Computed values

gas-phase ion-pair formation e⁻ + ZnEt → Zn⁺ + C2H5⁻ + e⁻ by CCSD(T)//ωB97X-D3(BJ) (remark: not checked against measurements) -> thermochemical reaction threshold ΔE(0 K) 10.11 eV
bixbyite In2O3 (space group Ia-3), interstitial F next to interstitial F, charge -1, spin 1/2, about C1 symmetry, nucleus: In with 6 O at 2.12 to 2.26 Å, 2.26 Å from the atom with the most spin by DFT-HSE06 (remark: the isotropic part lacks core polarization) -> isotropic part of the ¹¹⁵In hyperfine interaction -60.7 MHz, axial hyperfine parameter b for indium-115 (with A∥ = a + 2b) -2.01 MHz
non-crystalline In-Zn oxide of metal composition In:Zn = 1:3, O atom (bonded to 1 In and 3 Zn; 2.96 Å from the defect) at an O vacancy holding one H (charge -1; as H on metal; the missing O was bonded to 1 In and 3 Zn; nearest metals Zn at 1.5 Å, Zn at 1.7 Å, Zn at 1.8 Å, Zn at 2.6 Å and Zn at 2.9 Å) by LAK on r²SCAN geometries (remark: such values missed their lab check; a learned potential made the glass; metals trap two of the electrons, and in HSE06 such forms are almost never as stable as charge +1; the sign means little, as η is near 1) -> C_Q(¹⁷O) -1.38 MHz
(2×1)-reconstructed Si(100) surface with each dimer atom capped by one F, intact adsorbed HNMe2, 0.85 nm⁻² coverage by r²SCAN on r²SCAN+rVV10 geometries -> vacuum level (VL) shift due to the adsorbate, referenced to the adsorbate-free surface -0.78 eV
gaseous Zr(HCOO)F3 by ωB97X-D3(BJ) -> molecular dipole moment 2.90 D
the reaction Al(CH3CH(CH2)CH3)2I* → Al(CH3CH(CH2)CH3)I* + CH3CH(CH2)CH3* on Al-terminated γ-TiAl(110) by optB88-vdW//rev-vdW-DF2 (remark: the same calculation in rev-vdW-DF2 missed its lab check) -> E_TS − E_IS, with the adsorbed reactant as initial state 0.01 eV, transition-state energy referenced to the vapor-phase reactant -1.58 eV
Ge-doped polar orthorhombic ZrO2 (Pca2₁) with Ge on 6.25% of cation sites, (001)-oriented film at -3% biaxial strain, single Zr30Ge2O64 special quasirandom structure by r²SCAN+rVV10 (remark: not checked against measurements) -> mean static dielectric constant at fixed strain 23.8, clamped out-of-plane dielectric constant of the film (static) 28.9, direction-averaged optical permittivity 5.03, static relative permittivity ε_r along the long axis a at constant strain 18.9, clamped static relative permittivity along b 23.5, static dielectric tensor component ε_33 at fixed strain, with 3 along the polar axis c 28.9
the reaction CH2CCH2* + O* → CH2CCH* + OH* on Ru(0001) by r²SCAN+rVV10//rev-vdW-DF2 (remark: not checked against measurements) -> reaction energy E_rxn, non-interacting separate adsorbates 0.24 eV
beryllium- and titanium-codoped wurtzite AlN, with 8.33% and 8.33% of cation sites occupied, respectively, stress-free, Al40Be4Ti4N48 SQS supercell, one configuration, monodomain by DFT-PBEsol (remark: not checked against measurements) -> C11 355 GPa, C12 138 GPa, C13 117 GPa, C33 303 GPa, C44 105 GPa
substitutional S at the Al site 4.9 Å below the Al/Sc-terminated Al3Sc(111) surface by rev-vdW-DF2 (remark: this method missed its lab check on pure metals) -> E_sub (S from H2S(g) − H2(g), Al to Al(s)) -0.04 eV
Cu2ScAl (space group Fm-3m) by LAK (remark: not checked against measurements) -> ballistic conductance per unit area across the (001) plane 0.548 ×10¹⁵ S/m², ballistic conductance per unit area across the (110) plane 0.573 ×10¹⁵ S/m², ballistic conductance per unit area across the (111) plane 0.611 ×10¹⁵ S/m², ballistic conductance per area, mean over all planes 0.582 ×10¹⁵ S/m²
cyclo[C(CH2CH3)(O)CHCHCHCH](ads) + O(ads) → cyclo[C(CH2CH3)(O)CHCCHCH](ads) + OH(ads) on Rh(211) by optB88-vdW//rev-vdW-DF2 (remark: not checked against measurements) -> reaction energy E_rxn, non-interacting separate adsorbates 0.17 eV